According to B3LYP-D4/C-PCM, the 1st intermediate of Zr-O cleavage by aq. HF$_{2}$⁻ (Zr(OH)$_{3}$-OZr(OH)$_{3}$, cluster model for ZrO$_{2}$) (3 further explicit waters, etchant at 1 mol/L, a path on which the metal first binds the new group; at this point: with the bond whole and a new group other than water on the metal) has a Zr–O distance to the leaving group of 2.017 angstrom, a new Zr–F bond length of 2.030 angstrom and an angle between the newly bound group and the leaving group at the reaction center of 98 °.